formula; case; method; remark; result
amorphous multicomponent oxide with In, Ga and Zn cations in a mole ratio of 4:2:3; O atom (bonded to 3 In at 2.08 to 2.09 Å), defect-free, melt-quenched sample 5; r²SCAN; "such values missed their lab check; a learned potential made the glass"; "electric quadrupole coupling constant C_Q of the O-17 nucleus 4.95 MHz; asymmetry η_Q of the quadrupole coupling tensor 0.72"
amorphous InGaZnO4 quenched at 270 K/ps; "O atom (bonded to 1 In, 2 Ga and 1 Zn; to 1 In and 2 Ga without the defect; 2.51 Å from the defect) at interstitial H (charge -1; as H on metal; nearest metals Ga at 1.6 Å, Ga at 2.2 Å, In at 2.2 Å, Ga at 2.8 Å and Zn at 3.0 Å)"; r²SCAN; "such values missed their lab check; a learned potential made the glass; usually not the lowest form at this charge"; "electric quadrupole coupling constant C_Q of the O-17 nucleus -2.36 MHz; asymmetry η_Q of the quadrupole coupling tensor 0.48"
amorphous In-Ga-Zn oxide (In:Ga:Zn = 1:3:6); O atom (bonded to 1 In, 1 Ga and 1 Zn at 1.83 to 2.09 Å) (the higher in coupling of 2 such), defect-free, quenched sample 4; LAK on r²SCAN geometries; "such values missed their lab check; a learned potential made the glass"; electric quadrupole coupling constant C_Q of the O-17 nucleus 4.98 MHz
amorphous multicomponent oxide with In, Ga and Zn cations in a mole ratio of 3:1:2; "O atom (bonded to 1 In and 3 Zn; 3.30 Å from the defect) at an O vacancy holding one H (charge -1; as H on metal; the missing O was bonded to 3 In; nearest metals In at 1.5 Å, In at 2.2 Å, Ga at 2.5 Å, In at 2.7 Å and In at 3.5 Å)"; LAK on r²SCAN geometries; "such values missed their lab check; a learned potential made the glass; it may ionize in a larger cell; metals trap two of the electrons, and in HSE06 such forms are almost never as stable as charge +1; includes a lasting rearrangement of the glass"; electric quadrupole coupling constant C_Q of the O-17 nucleus 1.99 MHz